Simulation summary

2H-MoTe2 (P63/mmc), La on Mo's site / DD-RSH-CAM (remark: this charge state isn't settled) / shortest La–Te separation, defect charge 0 3.02 Å / La off-site displacement, q = 0 0.03 Å / shortest La–Te separation, defect charge -1 3.02 Å / La off-site displacement, q = -1 0.04 Å / shortest La–Te separation, defect charge -2 3.01 Å / La off-site displacement, q = -2 0.02 Å